Simulation summary

Formula; Symmetry; System; Method; Remark; Result
amorphous In-Zn mixed oxide with a molar In-to-Zn ratio of 2:1; -; "In atom (bonded to 6 O; 3.86 Å from the defect) at interstitial H (charge -1; as H on metal; nearest metals In at 1.8 Å, In at 1.8 Å, In at 3.2 Å, In at 3.5 Å and In at 3.6 Å)"; HSE06 on r2SCAN geometries; "such values missed their lab check, which had only other elements; a learned potential made the glass; usually not the lowest form at this charge; includes a lasting rearrangement of the glass"; ¹¹⁵In nuclear quadrupole coupling constant (C_Q) -132 MHz
aqueous oxidation of the Si-Sb bond of SiH2(OH)-SbH2 (a cluster model of antimony-doped silicon) by H2O2 with F⁻; -; microsolvated by 3 additional waters, 1 M etchant with its components preassociated, oxidation via a stepwise route; r2SCAN-D4/SMD//B3LYP-D4; "this method missed its lab check; the change with temperature is unreliable"; log10 of the per-bond transition state theory rate in s⁻¹ at 80 °C with 1 M preformed etchant complex 3.2
CH2CCHC(CH2)OH* → CH2CCHC(CH2)O* + H* on the Ni/Si-terminated NiSi(010) surface (lattice parameters b < a < c); -; -; r2SCAN+rVV10//rev-vdW-DF2; the same calculation in rev-vdW-DF2 missed its lab check; "transition-state energy relative to the adsorbed reactant 0.57 eV; Ea,app (from the gas-phase reactant) -3.42 eV"
MFM capacitor of tetragonal (P4mm) KNbO3 (001) with its Ru-terminated RuAl(001) top and bottom electrodes shorted; -; 16 cation layers, NbO2 below, KO above, CsCl-type RuAl lattice-matched to the film, abrupt interfaces, monodomain, polarization oriented toward the top interface; PBEsol on r2SCAN+rVV10 geometries; "not checked against measurements; the electrode is strained by up to 5.8%; sensitive to the k-mesh; carriers spilled into the film in r2SCAN+rVV10, so barriers and fields reflect a pinned band edge, not the interface"; out-of-plane internal field E_int in the film (positive if parallel to the polarization) -2.2 MV/cm
interfacial diffusion of Ag at the Cu(111)/β-Si3N4(0001) coincidence interface; -; coincidence-site match of 9:1 surface cells, θ = 0°, Si3N4 strain -0.3%, -0.3%; r2SCAN meta-GGA; "this method missed its lab check; an idealized interface; may depend on the cell's width"; "diffusion barrier of the Ag interstitial or interstitialcy along [-101] 2.21 eV; diffusion barrier of the Ag interstitial or interstitialcy along [1-21] 2.21 eV"
TiN(111) with a full NH adlayer extending the nitrogen sublattice; -; "C atom (in C7H13N2Ti; bonded to H, 2 C and Ti; one of 5 alike) of the adsorbed product of the step N-Ti(C5H5)(NMe2)2* + NH3 → N-Ti(C5H5)(NH2)(NMe2)* + HNMe2 (earlier: TiCp(NMe2)3 binds at N-H and loses NMe2 as HNMe2), surface concentration Γ = 1.08 nm⁻²"; RPBE ΔSCF on r2SCAN+rVV10 geometries; "its lab check passed, but had no case like this; an idealized termination; the product may have lower forms; the hole is probably overscreened in this small cell; a charge-transfer final state, so the main line may lie higher"; BE(C 1s) relative to the Fermi edge with single-line experimental calibration 285.39 eV
C dangling bond with three Si neighbors and an added S atom near the polar 4H-SiC/SiO2 interface; -; 4H-SiC(000-1) C-face/SiO2, interface no. 2, 0.9 Å on the semiconductor side; TASK; "one site in one model; shallow levels aren't counted; a lower structure may be missing; its depth differs with its charge"; "most stable defect charge state at the valence-band edge of 4H-SiC 1 e; stable defect charge in the n-type limit (EF = E_CBM) of 4H-SiC -1 e"
molybdenite (MoS2); No. 194; Cl–O complex (Cl_S–O_S), 2H polytype, at the measured lattice, charge 0, Cs symmetry, local vibrational mode: the 3rd highest of 3; RPBE; may lie within the host's longitudinal optical band; harmonic frequency 483 cm-1